DFT results

SevenNet-l3i5+D3(BJ) (machine-learned potential) gives Sc2Se2O6ClF (Pm, no. 6) an atomic volume of 16.5 Å³ per atom.
optB86b-vdW predicts that Sc2CoRu2Ir (C2/m) has a magnetic moment of 0.12 μB/atom.